Computed values

According to r²SCAN, SnPbSe<sub>2</sub> (space group #123) has a V/N of 28 Å3/atom.
At the PBE level, Si<sub>C</sub> (site 3 of 3) in Ta<sub>2</sub>Nb<sub>4</sub>C<sub>3</sub>N<sub>3</sub> (space group #156) (16.7% Si) shows a density of states N(E) averaged over approximately E<sub>F</sub> ± 0.4 eV of 0.429 states/eV per atom.